{"formula": "YWN3", "sg": "R3c", "case": "-1% uniaxial strain along [11-20]", "xc": "r²SCAN", "average transverse strain [%]": 0.453}
{"formula": "AgCu5", "sg": "P4/mmm", "case": "+0.75% uniaxial strain along [110]", "xc": "r²SCAN", "average transverse strain [%]": -0.309}
{"formula": "kesterite CZTSe", "sg": "I4̄", "case": "-1% uniaxial strain along [001]", "xc": "r²SCAN", "average transverse strain [%]": 0.382}
{"formula": "palladinite (palladium(II) oxide)", "case": "+3% uniaxial strain along [001]", "xc": "r²SCAN", "average transverse strain [%]": -1.383}
{"formula": "TaInS₂", "sg": "P6̄m2", "case": "-1.2% uniaxial strain along [0001]", "xc": "r²SCAN", "average transverse strain [%]": 0.044}
{"formula": "CsKBrI", "sg": "R3m", "case": "+2% uniaxial strain along [0001]", "xc": "r²SCAN", "average transverse strain [%]": -0.764}
{"formula": "YScAlN₃", "sg": "P3m1", "case": "+2.4% uniaxial strain along [1-100]", "xc": "r²SCAN", "average transverse strain [%]": -0.601}
{"formula": "Ba₃In₂O₆", "sg": "I4/mmm", "case": "+2% uniaxial strain along [110]", "xc": "r²SCAN", "average transverse strain [%]": -0.490}
{"formula": "Ga₄PAs₂Sb", "sg": "I4̄", "case": "-2% uniaxial strain along [110]", "xc": "HSE", "average transverse strain [%]": 0.438}
{"formula": "InGa₄As₂Sb₃", "sg": "R3m", "case": "-0.75% uniaxial strain along [0001]", "xc": "r²SCAN", "average transverse strain [%]": 0.148}
{"formula": "SnSi₅", "sg": "I4̄m2", "case": "-1.5% uniaxial strain along [001]", "xc": "r²SCAN", "average transverse strain [%]": 0.428}
{"formula": "GaAl₂P₂Sb", "sg": "I4̄m2", "case": "-3.6% uniaxial strain along [001]", "xc": "r²SCAN", "average transverse strain [%]": 1.206}